First-principles data

Calculations on W segregant at the coincidence interface between Rh(111) and β-Si₃N₄(0001) (one solute atom per 1.56 nm², matched at 25:3 surface cells, rotated by 30°, Si3N4 strained by 2% and 2%) with DFT-r2SCAN (remark: not checked against measurements; an idealized interface, with no sites tried inside the Si3N4; the host has moments that may be an artifact; may not be fully relaxed) yield a ΔE_seg (free surface) for a solute moving from a bulk Rh substitutional site onto the Rh fracture surface, negative if bound of -0.42 eV. Calculations on Si at the Rh/TiN coincidence phase boundary with (111) planes facing each other and Ti-terminated TiN (one solute atom per 1.00 nm², matched at 16:13 surface cells, rotated by 13.9°, TiN strained by -0.4% and -0.4%) with DFT-r2SCAN (remark: not checked against measurements; an idealized interface, with no sites tried inside the TiN; the conductor would break within itself first) yield a ΔE_seg (free surface) for a solute moving from a bulk Rh substitutional site onto the Rh fracture surface, negative if bound of -0.61 eV. With DFT-r2SCAN, we obtain for Zn at the Σ5 (001) twist boundary in face-centred cubic Rh (one solute atom per 0.72 nm²) (remark: not checked against measurements) a segregation energy to the free surface, referenced to a substitutional solute in bulk Rh, most favourable site on either fracture surface (negative favours segregation) of -0.60 eV.